DFT results

Sr2Ca2Pt3 [R-3m]
functional: r2SCAN meta-GGA
mean Bader charge (Sr): 1.27 e
mean Bader charge (Ca): 1.35 e
mean Bader charge (Pt): -1.74 e

Hf2WGa2 [P4/mbm]
functional: r2SCAN meta-GGA
mean Bader charge (Hf): 1.46 e
mean Bader charge (W): -0.59 e
mean Bader charge (Ga): -1.17 e

C6H5N3 [P21/m]
functional: r²SCAN+rVV10
mean Bader charge (C): 0.43 e
mean Bader charge (H): 0.27 e
mean Bader charge (N): -1.31 e

LaNi2Ir [R-3m]
functional: r2SCAN meta-GGA
mean Bader charge (La): 1.57 e
mean Bader charge (Ni): -0.27 e
mean Bader charge (Ir): -1.03 e

CuMgPuSe3 [P21/m]
functional: r2SCAN meta-GGA
mean Bader charge (Cu): 0.29 e
mean Bader charge (Mg): 1.69 e
mean Bader charge (Pu): 1.73 e
mean Bader charge (Se): -1.23 e

Ni14GaAl [P4/mmm]
functional: r2SCAN meta-GGA
mean Bader charge (Ni): -0.18 e
mean Bader charge (Ga): 0.45 e
mean Bader charge (Al): 2.03 e

BaSrTi2O6 [I4mm]
functional: r2SCAN meta-GGA
mean Bader charge (Ba): 1.57 e
mean Bader charge (Sr): 1.64 e
mean Bader charge (Ti): 2.31 e
mean Bader charge (O): -1.31 e

TlCdFe2Cl8 [P1]
functional: r²SCAN+U+rVV10
mean Bader charge (Tl): 0.79 e
mean Bader charge (Cd): 1.23 e
mean Bader charge (Fe): 1.47 e
mean Bader charge (Cl): -0.62 e

Mg3CuZn8 [R3m]
functional: r2SCAN meta-GGA
mean Bader charge (Mg): 1.57 e
mean Bader charge (Cu): -0.22 e
mean Bader charge (Zn): -0.56 e

Sc2Cu3Ag [P4mm]
functional: r2SCAN meta-GGA
mean Bader charge (Sc): 1.54 e
mean Bader charge (Cu): -0.74 e
mean Bader charge (Ag): -0.85 e

Tl2SrSnCl6 [R3]
functional: r²SCAN+rVV10
mean Bader charge (Tl): 0.76 e
mean Bader charge (Sr): 1.62 e
mean Bader charge (Sn): 1.36 e
mean Bader charge (Cl): -0.75 e

Rb2KBP2 [C2/c]
functional: r²SCAN+rVV10
mean Bader charge (Rb): 0.76 e
mean Bader charge (K): 0.80 e
mean Bader charge (B): -1.15 e
mean Bader charge (P): -0.59 e

ZrPtAu [Cmcm]
functional: r2SCAN meta-GGA
mean Bader charge (Zr): 1.88 e
mean Bader charge (Pt): -1.14 e
mean Bader charge (Au): -0.75 e

Ca3CuSn3 [C2/m]
functional: r2SCAN meta-GGA
mean Bader charge (Ca): 1.37 e
mean Bader charge (Cu): -0.53 e
mean Bader charge (Sn): -1.19 e

Rb2Sc2ZrTe6 [C2/m]
functional: r²SCAN+rVV10
mean Bader charge (Rb): 0.79 e
mean Bader charge (Sc): 1.70 e
mean Bader charge (Zr): 1.86 e
mean Bader charge (Te): -1.14 e

UAu2Al2 [P4/nmm]
functional: r2SCAN meta-GGA
mean Bader charge (U): 1.60 e
mean Bader charge (Au): -2.46 e
mean Bader charge (Al): 1.66 e

HfMoCr [Imma]
functional: r2SCAN meta-GGA
mean Bader charge (Hf): 1.30 e
mean Bader charge (Mo): -1.04 e
mean Bader charge (Cr): -0.26 e

Sr3Mg2Ag4 [C2/m]
functional: r2SCAN meta-GGA
mean Bader charge (Sr): 1.33 e
mean Bader charge (Mg): 1.11 e
mean Bader charge (Ag): -1.55 e

K2MgNp2Se6 [C2/m]
functional: r²SCAN+rVV10
mean Bader charge (K): 0.81 e
mean Bader charge (Mg): 1.69 e
mean Bader charge (Np): 1.92 e
mean Bader charge (Se): -1.19 e

Rb2PaSnSe4 [P2/m]
functional: r²SCAN+rVV10
mean Bader charge (Rb): 0.79 e
mean Bader charge (Pa): 2.08 e
mean Bader charge (Sn): 0.97 e
mean Bader charge (Se): -1.15 e

TbNi4Si [Cmmm]
functional: r2SCAN meta-GGA
mean Bader charge (Tb): 1.59 e
mean Bader charge (Ni): -0.42 e
mean Bader charge (Si): 0.07 e

Sc6Co2Te [Immm]
functional: r2SCAN meta-GGA
mean Bader charge (Sc): 1.11 e
mean Bader charge (Co): -2.40 e
mean Bader charge (Te): -1.86 e

LiInThCl6 [P-31c]
functional: r²SCAN+rVV10
mean Bader charge (Li): 0.92 e
mean Bader charge (In): 0.85 e
mean Bader charge (Th): 2.62 e
mean Bader charge (Cl): -0.73 e

CoTeSe2 [P21/m]
functional: r²SCAN+rVV10
mean Bader charge (Co): 0.54 e
mean Bader charge (Te): 0.13 e
mean Bader charge (Se): -0.34 e